DFT results

According to r2SCAN+rVV10, the etch step (*Si)3Si(CH3) + HCl(g) → (*Si)2SiCl(CH3) + *SiH (HCl breaking the Si-Si back bond) on CH3-Si(111) (every atop Si site bearing one CH3) (cell area 1.15 nm²) has a zero-point contribution to the activation barrier measured from the adsorbed reactant of -0.01 eV, a ZPE correction to ETS (referenced to the separated reactants) of 0.01 eV, a zero-point energy correction to the adsorption energy prior to reaction of 0.02 eV and a ZPE correction to the reaction energy (separated reactants → product) of 0.10 eV.